PBE run on Zr2CN [P4/mmm], (110) surface, 9.3 Å film finished: mean NN distance = 2.241 Å, film thickness (nucleus to nucleus) = 7.065 Å, shortest nearest-neighbor distance = 2.145 Å
PBEsol run on (0 1 0) AlIn4P3Sb2 surface [R3m], 8.6 Å film finished: mean NN distance = 2.533 Å, film thickness (nucleus to nucleus) = 7.761 Å, shortest nearest-neighbor distance = 2.322 Å
PBEsol run on (1 0 0) alpha-cristobalite germanium oxide surface [P4_12_12], 7.4 Å film finished: mean NN distance = 1.765 Å, film thickness (nucleus to nucleus) = 4.925 Å, shortest nearest-neighbor distance = 1.755 Å
PBE run on (0 1 0) MoPt2-type Pt2V surface [Immm], 9.5 Å film finished: mean NN distance = 2.660 Å, film thickness (nucleus to nucleus) = 7.675 Å, shortest nearest-neighbor distance = 2.609 Å
PBEsol run on hexagonal WO3 [P6/mmm], (11-20) surface, 4.9 Å film finished: mean NN distance = 1.820 Å, film thickness (nucleus to nucleus) = 5.112 Å, shortest nearest-neighbor distance = 1.742 Å
r2SCAN run on (1 0 0) Ge2NbSi2W surface [C2/m], 4.1 Å film finished: mean NN distance = 2.527 Å, film thickness (nucleus to nucleus) = 3.066 Å, shortest nearest-neighbor distance = 2.502 Å
PBEsol run on (0 1 0) GeSiZr2 surface [Pmn2_1], 21.0 Å film finished: mean NN distance = 2.616 Å, film thickness (nucleus to nucleus) = 19.28 Å, shortest nearest-neighbor distance = 2.516 Å
PBE run on (0 1 0) AlIn2N5Sc2 surface [Imm2], 4.6 Å film finished: mean NN distance = 2.177 Å, film thickness (nucleus to nucleus) = 2.679 Å, shortest nearest-neighbor distance = 2.019 Å
PBEsol run on (11-20) CdSb2Sn surface [P3m1], 4.6 Å film finished: mean NN distance = 2.739 Å, film thickness (nucleus to nucleus) = 3.323 Å, shortest nearest-neighbor distance = 2.730 Å
PBEsol run on (0 1 0) RuSeTe surface [Pmn2_1], 6.2 Å film finished: mean NN distance = 2.431 Å, film thickness (nucleus to nucleus) = 4.820 Å, shortest nearest-neighbor distance = 2.342 Å
PBE run on FeAl [Pm-3m], (110) surface, 8.1 Å film finished: mean NN distance = 2.513 Å, film thickness (nucleus to nucleus) = 6.629 Å, shortest nearest-neighbor distance = 2.505 Å
LDA run on (11-20) IGZO surface [R3m], 6.6 Å film finished: mean NN distance = 1.915 Å, film thickness (nucleus to nucleus) = 5.154 Å, shortest nearest-neighbor distance = 1.836 Å
PBE run on (0 1 0) N3Ti2Zr surface [Immm], 4.4 Å film finished: mean NN distance = 2.108 Å, film thickness (nucleus to nucleus) = 2.309 Å, shortest nearest-neighbor distance = 2.080 Å
PBE run on CdZnSSe [P3m1], (11-20) surface, 4.1 Å film finished: mean NN distance = 2.363 Å, film thickness (nucleus to nucleus) = 2.812 Å, shortest nearest-neighbor distance = 2.273 Å
rev-vdW-DF2 run on graphite (carbon) [P6_3/mmc], freestanding sheet, 3 layers finished: mean NN distance = 1.423 Å, distance between the outermost atomic planes = 6.704 Å, mean interlayer spacing ⟨d⟩ = 3.352 Å
LDA run on (1 1 0) CuPt surface [P4mm], 3.9 Å film finished: mean NN distance = 2.476 Å, film thickness (nucleus to nucleus) = 2.331 Å, shortest nearest-neighbor distance = 2.402 Å